Formula & Case & Theory & Remark & (+1/-1) thermodynamic transition level below the conduction band edge [eV] & (+1/-1) thermodynamic transition level above the valence band edge [eV] \\
\hline
substitutional nitrogen impurity (N_O) in low-density (5.53 g cm⁻³) amorphous InGaZnO4 & at an O site originally bonded to Zn at 2.07 Å, In at 2.09 Å, In at 2.15 Å, Zn at 2.17 Å & HISS & a learned potential made the glass; not checked against measurements, and a related check on crystals missed; one site in one model & 1.29 & 2.01 \\